Calculated properties

formula & theory & remark & result & lab value \\
\hline
F-43m InAs(110) on F-43m GaSb(110) & r2SCAN+rVV10 & this method missed its lab check & electron barrier from GaSb into InAs -0.86 eV & the interface of GaSb with InAs: conduction band offset 0.88 eV (in size) \\
cubic ZnTe(100) grown on cubic InAs(100), lattice match 3 & r2SCAN+rVV10 & this method missed its lab check & electron barrier from InAs into ZnTe 1.81 eV & - \\
B3 BeTe(110) grown on cubic Ge(110) & r2SCAN+rVV10 with HSE06 band edges & this method missed its lab check & electron barrier from Ge into BeTe 0.61 eV & - \\
cubic SrF$_{2}$(110) grown on cubic GaAs(110) & HSE & this method missed its lab check & electron barrier from GaAs into SrF$_{2}$ 1.55 eV & - \\
tetragonal CuInSe$_{2}$(110) grown on cubic GaAs(110) & HSE & this method missed its lab check & electron barrier from GaAs into CuInSe$_{2}$ -0.81 eV & - \\
tetragonal CuInSe$_{2}$(110) grown on chalcopyrite CuAlTe$_{2}$(110) & r2SCAN+rVV10 with HSE06 band edges & this method missed its lab check & electron barrier from CuAlTe$_{2}$ into CuInSe$_{2}$ -1.56 eV & - \\
chalcopyrite CuInTe$_{2}$(110) grown on cubic AlSb(110) & r2SCAN+rVV10 & this method missed its lab check & electron barrier from AlSb into CuInTe$_{2}$ -0.75 eV & - \\
I-42d CuGaSe2(110) on F-43m BeTe(110) & HSE & this method missed its lab check & electron barrier from BeTe into CuGaSe$_{2}$ -1.24 eV & - \\
tetragonal CuInS$_{2}$(110) grown on cubic AlP(110) & r2SCAN+rVV10 with HSE06 band edges & this method missed its lab check & electron barrier from AlP into CuInS$_{2}$ -0.70 eV & - \\
I-42d CuInSe2(110) on I-42d CuGaTe2(110) & HSE & this method missed its lab check & electron barrier from CuGaTe$_{2}$ into CuInSe$_{2}$ -0.96 eV & - \\